Computed values

Q: What does a mean-field microkinetic model on rev-vdW-DF2 (worse than guessing on published processes) give for thermal ALD Ni on Ni(111), pulse sequence Ni(CH₂CHCH₂)₂ → 1,3-cyclohexadiene (doses: 10 Pa for 2 s then 100 Pa for 10 s, with 5 s purges, chd: 1,3-cyclohexadiene) (remark: this model missed its lab check; the model has no sink for the precursor's carbon, so any that stays limits growth; no growth of Ni, with solid C favoured; that may be false, as this functional puts deposition too far uphill)?
A: The net GPC (Ni, 100 °C) is 0.00 atoms/nm² and the net GPC (Ni, 200 °C) is 0.12 atoms/nm².

Q: What does a mean-field microkinetic model on rev-vdW-DF2 (worse than guessing on published processes) give for thermal ALD of NiAl on Al/Ni-terminated NiAl(110) from Ni(iPr-dad)2, then AlH3(N(CH3)3) (doses: 10 Pa for 2 s then 100 Pa for 10 s, with 5 s purges, iPr-dad: 1,4-diisopropyl-1,4-diazabutadiene) (remark: this model missed its lab check; the model has no sink for the precursor's carbon, so any that stays limits growth; the cycles deposit an excess of the co-reactant's metal, off the film's composition, with solid AlN favoured; the co-reactant alone keeps depositing its own metal; not yet steady)?
A: The net GPC (Ni, 100 °C) is 0.63 atoms/nm².

Q: What does a mean-field microkinetic model on RPBE//rev-vdW-DF2 (worse than guessing on published processes) give for two-step thermal ALD of NiSi (Ni(Me-amd)2 pulse, then SiH₃Cl pulse) on Ni/Si-terminated NiSi(010) in the b < a < c axis setting (doses: 10 Pa for 2 s then 100 Pa for 10 s, with 5 s purges, Me-amd: N,N'-dimethylacetamidinate) (remark: this model missed its lab check; may include a sideways shift of the top layer, which this method favours; growth from the precursor alone may be false; the precursor already loosens a ligand as it lands; the model has no sink for the precursor's carbon, so any that stays limits growth; some by-products' volatility is assumed; saturation is unsure, as dense layers rebuild the surface; self-limited growth, off the film's composition, with solid Si3N4 favoured)?
A: The net GPC (Ni, 100 °C) is 1.7 atoms/nm² and the net GPC (Si, 100 °C) is 0.85 atoms/nm².